Formula & Case & Method & net Hirshfeld charge on the Pd atom [e] & net Hirshfeld charge on the amido (NH2) group [e] & net Hirshfeld charge on the coordinated hfac [e] & Hirshfeld ρ$_{s}$(Pd) & Hirshfeld spin population on the NH2 ligand & Hirshfeld spin population of the hexafluoroacetylacetonate ligand \\
\hline
gaseous Pd(NH2)(hfac)⁻ & doublet, anion of: amido(hexafluoroacetylacetonato)palladium & ωB97X-D3(BJ) & 0.35 & -0.52 & -0.84 & 0.80 & 0.14 & 0.06 \\